Computed values

When an isolated pair of neutral As and Hg atoms (lowest electronic state found, relative to the separate atoms) is calculated with scalar-relativistic LDA (remark: not checked against measurements), the interatomic potential energy U(r) at r = 1.4 Å is 34.12 eV, the interatomic potential energy U(r) at r = 1.5 Å is 21.48 eV, the interatomic potential energy U(r) at r = 1.6 Å is 13.34 eV, the interatomic potential energy U(r) at r = 1.8 Å is 4.707 eV, the interatomic potential energy U(r) at r = 2 Å is 1.253 eV and the interatomic potential energy U(r) at r = 2.2 Å is 0.057 eV.
We ran scalar-relativistic r2SCAN on the isolated neutral C–W diatomic system (spin treatment: unrestricted, state: lowest found) and found that its expectation value of the S² operator with the atoms 0.5 Å apart is 0.00, its expectation value of the S² operator with the atoms 0.6 Å apart is 2.00, its expectation value of the S² operator with the atoms 0.7 Å apart is 2.00, its expectation value of the S² operator with the atoms 0.8 Å apart is 2.00, its expectation value of the S² operator with the atoms 0.9 Å apart is 6.01 and its expectation value of the S² operator with the atoms 1 Å apart is 2.48.
When the reaction O-H* + HBpin → O-B(pin)* + H2 (HBpin = pinacolborane) on methylated amorphous SiO2 with 2.8 Si-CH3/nm² and 1.4 OH/nm² (model of SiOCH) (A = 1.45 nm², P = 10 Pa) is calculated with transition-state theory on rev-vdW-DF2//r2SCAN+rVV10 (remark: this method missed its lab check on sticking probabilities; one patch of a glass that a learned potential made; the slab may have a lower form), the base-10 logarithm of the per-site net rate in s⁻¹ at 150 °C, assuming no competing reactions is -11.8, the base-10 logarithm of the per-site net rate in s⁻¹ at 250 °C, assuming no competing reactions is -9.7, the base-10 logarithm of the per-site net rate in s⁻¹ at 350 °C, assuming no competing reactions is -8.3 and the base-10 logarithm of the per-site net rate in s⁻¹ at 450 °C, assuming no competing reactions is -7.2.
When the aqueous half-reaction [MoOF2(OH)3]²⁻ + H⁺ + e⁻ ⇌ [MoF2(OH)4]²⁻ is calculated with r2SCAN-D4/SMD//B3LYP-D4 with 12 explicit outer waters (remark: the method's mean absolute error on like measurements is 0.30 V), the E°_red (vs. SHE) is -0.62 V.
We ran PBEsol ΔSCF on r2SCAN geometries on P on C's site next to interstitial O in 4H-SiC in P63mc (4H polytype, charge -1, on the C site with 4 Si at 1.89 Å, atom: P with 4 Si at 2.14 to 2.19 Å, part of the defect) (remark: such values missed their lab check, which had only other elements) and found that its P 2p core-level shift with respect to P_Si in the +1 charge state is -3.81 eV.
We ran r2SCAN on an In atom (bonded to 5 O; 3.80 Å from the defect) at interstitial H (charge +1; as a hydroxyl; nearest metals Zn at 2.3 Å, Zn at 2.5 Å, Zn at 2.5 Å, In at 2.6 Å and Ga at 2.7 Å) in amorphous 1:1:4 indium-gallium-zinc oxide (remark: not checked against measurements; a learned potential made the glass; without the cell's charged background, about 0.2 eV higher per unit of positive charge; with the core hole its sign may differ) and found that its In 1s binding energy shift without final-state effects, relative to the In average in the defect-free film is -0.36 eV and its initial-state ΔBE(In 1s) vs. the same atom without the defect is 0.01 eV.
We ran HSE06 on monoclinic (P21/c) HfO2 with Sn on 25% of the cation sites (stress-free, one quasi-random Hf24Sn8O64 cell) (remark: not checked against measurements) and found that its short lattice constant of the pseudocubic cell is 5.089 angstrom, its length of the middle pseudocubic axis is 5.134 angstrom and its longest pseudocubic lattice constant is 5.392 angstrom.
We ran r2SCAN on interstitial Mg in BN in F-43m (charge +2) and found that its direction-independent on-site spring constant k of magnesium is 48.5 eV/Å².
We ran optB88-vdW//rev-vdW-DF2 on AlBrCl3(ads) → AlCl3(ads) + Br(ads) on Al-terminated Al3Ta(110) (remark: this method puts whole depositions too far uphill) and found that its reaction energy with each species adsorbed separately is -0.28 eV.
When the Ba-Zn-Sn compound BaZn2Sn2 in P4/nmm (cell and coordinates from the r²SCAN meta-GGA) is calculated with r2SCAN with spin–orbit coupling + Boltzmann transport with a constant relaxation time (remark: the same calculation in r2SCAN missed its lab check on Hall coefficients for a constant mean free path; may not be converged; so anisotropic that a polycrystal's value can lie far from the mean), the low-field ordinary Hall constant at 295 K for a field applied along the a direction (positive if hole-like) is -0.109 ×10⁻¹⁰ m³/C, the low-field ordinary RH (295 K, H ∥ c) is 1.01 ×10⁻¹⁰ m³/C and the ordinary ⟨RH⟩ (295 K, B → 0, orientation average) is 0.264 ×10⁻¹⁰ m³/C.
We ran B2GP-PLYP-D3(BJ)//ωB97X-D3(BJ) on the unimolecular decomposition of ZrCl3Br(g) to ZrCl3(g) and Br(g) (remark: not checked against measurements) and found that its bond strength (BDE, 0 K) is 4.31 eV.
When parallel-stacked bilayer InSe in the AbbA BccB configuration (stacking order: bottom → top, anions: uppercase, applied field: D/ε0 out of plane, positive direction: up, geometry: fixed, step: top vacuum − bottom vacuum, bare field drop: excluded) is calculated with LDA (remark: not checked against measurements), the potential step at an applied field of 2 V/nm is 2891.9 mV.
We ran CCSD(T)//ωB97X-D3(BJ) on gaseous MoMeF (name: fluoro(methyl)molybdenum) (remark: not checked against measurements; a ground state's spin is unsure) and found that its adiabatic electron affinity is 1.07 eV and its vertical electron detachment energy of the anion is 1.96 eV.
We ran LAK on AlB2-type magnesium diboride in P6/mmm (remark: not checked against measurements) and found that its spin-summed Fermi surface area is 32.5 Å⁻², its Fermi velocity averaged over the Fermi surface is 9.69 ×10⁵ m/s and its N(EF) is 0.214 states/(eV atom).
We ran r2SCAN+rVV10 on a surface O atom (bonded to H and Si, and to Hf of the adsorbate; 0.1 Å below the adsorbate-free surface's top heavy atom; one of 2 alike) beside the adsorbed product of the step O-H* + HfCl4 → O-HfCl3* + HCl on silicon (111) surface with one OH bonded to every outermost atom (coverage = 0.87/nm2) (remark: an idealized termination; the product may have lower forms) and found that its length of the O–H bond is 0.97 angstrom, its length of the O–Si bond is 1.72 angstrom and its O–Hf(ads) bond length is 2.32 angstrom.
When the B_Al-Va_N complex in w-aluminum nitride (charge +3, atom: B with 3 N at 1.52 to 1.53 Å, part of the defect) is calculated with r2SCAN ΔSCF (remark: such values missed their lab check, which had only other elements), the B 1s core-level shift with respect to B_Al in the 0 charge state is 1.39 eV, the B 1s initial-state CLS vs. B_Al (q = 0) is 1.17 eV and the final-state contribution to the B 1s core-level shift relative to B on the Al site in charge state 0 is 0.22 eV.